Simulation summary

r2SCAN+rVV10 run on Ru(EtCp)2 adsorbed on amorphous InGaZnO4 with 6.9 OH per nm², molecularly adsorbed at 0.86 per nm² (remark: one small patch, and a learned potential made the glass; the surface is metastable, as it has a lower form) finished: Bader charge on the adsorbate (net, positive for electron loss) = 0.05 e, E_vac(after adsorption) − E_vac(before adsorption) = -0.40 eV
rev-vdW-DF2//r2SCAN+rVV10 run on AlMe2Cl adsorbed on amorphous SiO2 with 4.1 F per nm², coverage 0.69 per nm², reacted: split into AlCH3Cl (on O) and CH3 (on Si), 1 Al-C bond opened (remark: not checked against measurements; one small patch, and a learned potential made the glass; counts from the monomer, though the vapour can be largely dimers; the surface is metastable, as it has a lower form; other products may be lower) finished: ΔE_ads, reactive, from the gas phase (exothermic < 0) = -1.89 eV
rev-vdW-DF2//r2SCAN+rVV10 run on Ru (0001), bare, methanesulfonic acid adsorbed, in-plane cell area 1.01 nm² (remark: this method missed its lab check on desorption; a lower, reacted state exists) finished: molecular adsorption energy, E(surface + molecule) − E(surface) − E(molecule) = -0.86 eV
LDA on r2SCAN+rVV10 geometries run on t-HfO2 (100) slab in vacuum (P42/nmc, 8 cation layers), ε_∥ = -3% (biaxial), both faces clean, (hkl) in the 3.6 × 3.6 × 5.2 Å setting (remark: not checked against measurements) finished: energy of the corresponding bulk at the same strain with respect to unstrained monoclinic (P21/c) bulk = 136.6 meV per cation